Simulation summary

Q: What does HSE06 on r2SCAN geometries give for a Ga atom (bonded to 4 O; 3.55 Å from the defect) at interstitial H (charge -1; as H on metal; nearest metals Zn at 1.7 Å, In at 1.9 Å, Zn at 2.4 Å, In at 3.1 Å and Ga at 3.5 Å) in amorphous InGaZnO4 (a-InGaZnO4) (remark: such values missed their lab check; a learned potential made the glass; usually not the lowest form at this charge)?
A: The ⁷¹Ga quadrupole coupling C_Q (eQV_zz/h) is -13.8 MHz.